Calculated properties

formula  space group  case  method  remark  result
In3Te4  R-3m, No. 166  at the r2SCAN equilibrium geometry  DFT-r2SCAN  without dispersion, so weakly bound layers or chains may lie too far apart  resistivity–mean free path product for transport along a, constant-λ approximation 30.6 ×10⁻¹⁶ Ω m²; ρλ along the c axis at constant λ 191 ×10⁻¹⁶ Ω m²; resistivity × mean free path (constant MFP, based on direction-averaged conductivity) 42.4 ×10⁻¹⁶ Ω m²
CsCl-type LiHg  Pm-3m  r2SCAN structure  DFT-HSE06  -  ρλ at constant λ 9.13 ×10⁻¹⁶ Ω m²
La2Zn5Pb  Cmcm, No. 63  r2SCAN-optimized geometry with lattice parameters a < c < b  r2SCAN + spin-orbit coupling  -  resistivity–mean free path product for transport along a, constant-λ approximation 16.3 ×10⁻¹⁶ Ω m²; resistivity–mean free path product for transport along b, constant-λ approximation 54.9 ×10⁻¹⁶ Ω m²; ρλ along the c axis at constant λ 33.8 ×10⁻¹⁶ Ω m²; resistivity × mean free path (constant MFP, based on direction-averaged conductivity) 27.5 ×10⁻¹⁶ Ω m²
D019 lanthanum trialuminide  -  at the r2SCAN equilibrium geometry  DFT-PBEsol  -  resistivity–mean free path product for transport along a, constant-λ approximation 38.5 ×10⁻¹⁶ Ω m²; ρλ along the c axis at constant λ 12.9 ×10⁻¹⁶ Ω m²; resistivity × mean free path (constant MFP, based on direction-averaged conductivity) 23.2 ×10⁻¹⁶ Ω m²
orthorhombic iridium monosilicide  -  -  RPBE  not checked against measurements; the phonons aren't converged; the lattice has imaginary phonons at 295 K in one or more functionals  resistivity–mean free path product for transport along a, constant-λ approximation 55.4 ×10⁻¹⁶ Ω m²; resistivity–mean free path product for transport along b, constant-λ approximation 8.16 ×10⁻¹⁶ Ω m²; ρλ along the c axis at constant λ 23.5 ×10⁻¹⁶ Ω m²; direction-averaged ρ₀λ product (constant mean free path approximation) 16.4 ×10⁻¹⁶ Ω m²
CaNiIn4  Cmcm  r2SCAN structure, axes a < c < b  LAK  -  resistivity–mean free path product for transport along a, constant-λ approximation 12.2 ×10⁻¹⁶ Ω m²; resistivity–mean free path product for transport along b, constant-λ approximation 23.7 ×10⁻¹⁶ Ω m²; ρλ along the c axis at constant λ 16.9 ×10⁻¹⁶ Ω m²; resistivity × mean free path (constant MFP, based on direction-averaged conductivity) 16.3 ×10⁻¹⁶ Ω m²
CaCu2Ge2  I4/mmm, No. 139  -  r2SCAN + spin-orbit coupling  not checked against measurements  resistivity–mean free path product for transport along a, constant-λ approximation 14.7 ×10⁻¹⁶ Ω m²; ρλ along the c axis at constant λ 9.67 ×10⁻¹⁶ Ω m²; direction-averaged ρ₀λ product (constant mean free path approximation) 12.5 ×10⁻¹⁶ Ω m²
HfOsGe  P-62m  r2SCAN structure  DFT-HSE06  -  resistivity–mean free path product for transport along a, constant-λ approximation 44.2 ×10⁻¹⁶ Ω m²; ρλ along the c axis at constant λ 7.36 ×10⁻¹⁶ Ω m²; resistivity × mean free path (constant MFP, based on direction-averaged conductivity) 16.6 ×10⁻¹⁶ Ω m²
BaSb3  C2/m  r2SCAN structure, axes c < b < a  r2SCAN + spin-orbit coupling  without dispersion, so weakly bound layers or chains may lie too far apart  resistivity × mean free path (constant MFP, based on direction-averaged conductivity) 135 ×10⁻¹⁶ Ω m²
hexagonal ReB2  P63/mmc  r2SCAN structure  LAK  -  resistivity–mean free path product for transport along a, constant-λ approximation 17.8 ×10⁻¹⁶ Ω m²; ρλ along the c axis at constant λ 6.28 ×10⁻¹⁶ Ω m²; resistivity × mean free path (constant MFP, based on direction-averaged conductivity) 11.0 ×10⁻¹⁶ Ω m²
Cd3In  Pm-3m, No. 221  at the r2SCAN equilibrium geometry  LAK  the lattice has imaginary phonons at 295 K in one or more functionals  ρλ at constant λ 8.44 ×10⁻¹⁶ Ω m²
Cu2Sb  P4/nmm  -  DFT-r2SCAN  not checked against measurements  resistivity–mean free path product for transport along a, constant-λ approximation 10.7 ×10⁻¹⁶ Ω m²; ρλ along the c axis at constant λ 14.3 ×10⁻¹⁶ Ω m²; direction-averaged ρ₀λ product (constant mean free path approximation) 11.7 ×10⁻¹⁶ Ω m²